First-principles data

## Ba2ZrSe4 (I4/mmm)
vdW-DF3-opt2 results
net magnetic moment: 0.0 μB per atom

## Li7BiS2 (Pnma)
r²SCAN+rVV10 results
net magnetic moment: 0.0 μB per atom